Calculated properties

PdGaAl in I4mm, (100) surface, 10.0 Å film | r2SCAN+D3(BJ)-ATM | electron work function 4.5 eV
SrZn₃(100) surface in C2/m, 15.2 Å film | HSE | electron work function 2.9 eV
Ca₃RhCu(100) surface in Pmmn, 12.6 Å film | r2SCAN+SOC | electron work function 3.0 eV
RhCoNiAl₃(112̄0) surface in P3m1, 8.2 Å film | HSE (remark: doubtful) | electron work function 4.8 eV